a-In–Ga–Zn–O with cation ratio In:Ga:Zn = 1:1:2, Zn atom (bonded to 4 O; 3.56 Å from the defect) at an O vacancy (charge +2; the missing O was bonded to 1 In, 1 Ga and 2 Zn; nearest metals Zn at 1.7 Å, In at 2.3 Å, Ga at 2.5 Å, Zn at 3.1 Å and Zn at 3.3 Å) | HSE06 on r2SCAN geometries (remark: such values missed their lab check; a learned potential made the glass; includes a lasting rearrangement of the glass) | quadrupole coupling C_Q of ⁶⁷Zn: 18.5 MHz
low-density amorphous InGaZnO4 (5.24 g/cm³), Zn atom (bonded to 4 O; 2.65 Å from the defect) at interstitial H (charge -1; as a hydroxyl; nearest metals Zn at 2.5 Å, In at 2.5 Å, In at 2.6 Å, Zn at 2.6 Å and In at 3.6 Å) | HSE06 on r2SCAN geometries (remark: such values missed their lab check; a learned potential made the glass; metals trap two of the electrons, and in HSE06 such forms are almost never as stable as charge +1; includes a lasting rearrangement of the glass) | quadrupole coupling C_Q of ⁶⁷Zn: 25.7 MHz
amorphous Ga-Zn oxide (Ga:Zn = 1:5), Zn atom (bonded to 3 O; to 4 O without the defect; 2.42 Å from the defect) at an O vacancy (charge +2; the missing O was bonded to 1 Ga and 3 Zn; nearest metals Zn at 2.3 Å, Zn at 2.4 Å, Ga at 2.7 Å, Zn at 2.7 Å and Zn at 3.2 Å) | HSE06 on r2SCAN geometries (remark: such values missed their lab check; a learned potential made the glass) | quadrupole coupling C_Q of ⁶⁷Zn: 57.6 MHz
amorphous In-Ga-Zn oxide (In:Ga:Zn = 1:1:4), Zn atom (bonded to 4 O at 1.89 to 2.13 Å), defect-free, quenched sample 1 | r2SCAN with semicore states (remark: such values missed their lab check; a learned potential made the glass; the sign means little, as η is near 1) | quadrupole coupling C_Q of ⁶⁷Zn: -24.6 MHz